Simulation summary

AgAl2Cu4, (100) surface slab, ≈8-Å-thick layer with the outermost Ag substituted by Rh, indices in the ordered crystal's lattice basis by HISS → calculated band gap 0.0 eV
Bi4Sc5Sn (space group No. 87), (110) slab, thickness t = 19.8 Å by DFT-PBEsol → DOS within ~0.2 eV of EF 0.389 states/eV per atom
ordered Mg0.4Cd0.6S0.8Se0.2 (space group No. 160), (11-20) slab, thickness t = 6.2 Å by DFT (r2SCAN) → calculated band gap 2.6 eV
Fe2HfSi2 (space group Pbcm), (010) surface, 10.4 Å film by vdW-DF-C09 (remark: doubtful: it includes the strain energy of another functional's geometry) → surface energy per unit area 2.9 J/m²